Formula, Symmetry, Case, Functional, Remark, Result
gaseous Si(NCO)3, -, name: tris(isocyanato)silicon, ωB97M-V//ωB97X-D3(BJ), not checked against measurements, vertical ionization energy 8.55 eV; adiabatic ionization energy 7.09 eV; vertical electron affinity 1.91 eV; adiabatic electron affinity 2.94 eV; anion vertical detachment energy 3.83 eV
t-phase ZrO2 (space group P42/nmc), -, "polar-phase (011) in-plane lattice, ε_∥ = -3%, this phase in its lowest-energy epitaxial orientation", GGA-PBEsol, not checked against measurements, shortest edge of the pseudocubic cell 5.059 Å; middle edge of the pseudocubic cell 5.099 Å; longest edge of the pseudocubic cell 5.181 Å
rutile TiO2, -, "(111) film at +3% biaxial strain, space group Cc, the ideal rutile cell's axes a ≤ b", LDA, "the same calculation in r2SCAN+rVV10 missed its lab check; functionals disagree on how polar it is; the cell is polar, so this may be a frozen ferroelectric's response; r2SCAN+rVV10 missed a lab check of how strain shifts anatase's soft mode; undoped rutile TiO2 comes out much too soft", soft-mode frequency along a 69 cm-1; soft-mode frequency along b 69 cm-1; soft-mode frequency along c 47 cm-1; soft-mode share of the ionic permittivity along a 0.56; soft-mode share of the ionic permittivity along b 0.56; soft-mode share of the ionic permittivity along c 0.18
[Sr(C2O4)(H2O)6] in water, -, "square antiprismatic, singlet, ligand bound by 2 carboxyl O; ligand, in any protonation state: oxalate", B3LYP-D4/C-PCM with no outer waters, -, O-H bond length of the most positive H 0.970 Å; zero-point energy 431.5 kJ/mol; coordination number of Sr 8
Cu2O(100) with 5.6 bridging OH per nm² (a model of copper's native oxide), -, "reaction butanal → C4H7O* + H* (as an enolate), 1.43 nm² cell", optB88-vdW//r2SCAN+rVV10, not checked against measurements, "reaction energy (from the separated reactants to the adsorbed products, with the surface annealed) -0.41 eV"
"ring opening of Si(OH)2O(SiH2O)2, a cluster model of strained SiO2, by OH⁻ in aqueous solution at the Si–O bond of Si(OH)2-O", -, "microsolvated by 3 extra waters, 1 mol/L etchant, associative route", r2SCAN-D4/SMD//B3LYP-D4, this method missed its lab check, "Gibbs energy of the reactant complex relative to the separated reactants (25 °C) -22.2 kJ/mol; Gibbs energy of the first transition state relative to the separated reactants (Si-O forms and 2 H transfers, 25 °C) 33.4 kJ/mol; Gibbs energy of the intermediate relative to the separated reactants (adduct, 25 °C) 1.2 kJ/mol; Gibbs energy of the second transition state relative to the separated reactants (Si-O breaks, 25 °C) 13.0 kJ/mol; Gibbs energy of the product complex relative to the separated reactants (25 °C) -38.7 kJ/mol"
Si3 W5, #140, C interstitial, r²SCAN, not checked against measurements, "formation energy relative to that of C's most stable site (extreme W-rich limit, where a native defect costs no energy) 0.85 eV; formation energy relative to that of C's most stable site (extreme Si-rich limit, where a native defect costs no energy) 0.43 eV; formation energy relative to that of C's most stable site (chemical potentials midway between their two extremes) 0.26 eV"
amorphous In-Zn mixed oxide with a molar In-to-Zn ratio of 1:5, -, "Zn atom (bonded to 4 O; 3.21 Å from the defect) at an O vacancy (charge +2; the missing O was bonded to 4 Zn; nearest metals Zn at 1.7 Å, Zn at 2.1 Å, Zn at 2.9 Å, Zn at 2.9 Å and Zn at 3.0 Å)", r²SCAN, "not checked against measurements; a learned potential made the glass; without the cell's charged background, about 0.2 eV higher per unit of positive charge; with the core hole its sign may differ", initial-state Zn 1s binding-energy shift (relative to its element's mean in the defect-free film) 0.19 eV; initial-state Zn 1s binding-energy shift (relative to the same atom without the defect) 0.17 eV
isolated MgO(210) slab of 19 cation planes built from the B1 (Fm-3m) phase, -, unpassivated, r2SCAN+rVV10, not checked against measurements, "mean bond length in cation layer 7 (counted from the surface, mean of both faces) 2.096 Å; mean bond length in cation layer 8 (counted from the surface, mean of both faces) 2.094 Å; mean bond length in cation layer 9 (counted from the surface, mean of both faces) 2.093 Å; mean bond length in cation layer 10 (counted from the surface, mean of both faces) 2.094 Å"
"H-covered diamond(100) at 19.8 H atoms/nm², starting from the clean (2×1) symmetric-dimer surface", -, "reaction H(g) → H(surface), lateral cell area of 1.01 nm²", RPBE//r2SCAN+rVV10, "r2SCAN+rVV10 missed its lab check on metals; a rebuilt layer, which a real surface needn't reach; r2SCAN+rVV10's magnetism here may be an artefact", mean reaction energy (from zero up to this coverage) -3.64 eV
protolytic elimination of HF from IrF6 + N2H4 to form Ir(NH2NH)F5 in the gas phase, -, -, ωB97M-V//ωB97X-D3(BJ), spin-contaminated, "Eckart tunneling factor at the highest transition state (100 °C, doublet path) 1; Eckart tunneling factor at the highest transition state (200 °C, doublet path) 1; Eckart tunneling factor at the highest transition state (300 °C, doublet path) 1; Eckart tunneling factor at the highest transition state (400 °C, doublet path) 1"
monoclinic HfO2, P21/c, "interstitial Fe, in the growth that favours it most, with chemical potentials relative to the elements of 0 eV for Fe", r2SCAN with HSE06 band edges, a lower state may be missing; an unsure finite-size correction; not checked against measurements, formation energy with Fermi level at valence band top (charge +4) -5.77 eV
acid-hydrolytic rupture of the Si–N linkage of Si(NH2)F2-NH2 (a molecular model of silicon nitride) by H3O⁺ in aqueous media, -, "microsolvated by 3 extra waters, 1 mol/L etchant, associative route", r2SCAN-D4/SMD//B3LYP-D4, "this method missed its lab check; another path, with a much lower barrier, may be taken instead; ωB97M-V's Si-N barriers are far below those from measured etch rates", "Gibbs energy barrier at 25 °C (largest rise from the reactants or any minimum reached first) 57.0 kJ/mol; log10 of the Eyring rate per bond in s⁻¹ (25 °C, 1 mol/L of etchant) 2.8"
the gas-phase dissociative ionization e⁻ + Rh(Me-amd)(cod) → Rh(cod)⁺ + Me-amd + 2 e⁻, -, "Me-amd: N,N'-dimethylacetamidinato, cod: 1,5-cyclooctadiene", ωB97M-V//ωB97X-D3(BJ), not checked against measurements, thermochemical threshold energy at 0 K 9.76 eV
"initially bare Ru(0001), after adsorbing 4.0 S per nm²", -, "reaction 1/2 S2(g) → S(surface), 0.76 nm² cell", rev-vdW-DF2//r2SCAN+rVV10, r2SCAN+rVV10 missed its lab check, mean reaction energy (from zero up to this coverage) -3.45 eV; mean reaction energy (from 1.3 per nm² up to this coverage) -3.44 eV
a-InGaZnO (In:Ga:Zn = 1:3:6), -, "O atom (bonded to 2 Ga; 3.35 Å from the defect) at interstitial H (charge -1; as H on metal; nearest metals Ga at 1.6 Å, In at 2.4 Å, Zn at 2.9 Å, Ga at 2.9 Å and Ga at 3.0 Å)", r²SCAN, "such values missed their lab check; a learned potential made the glass; usually not the lowest form at this charge; the sign means little, as η is near 1", quadrupole coupling C_Q of ¹⁷O 5.06 MHz; field-gradient asymmetry η 0.97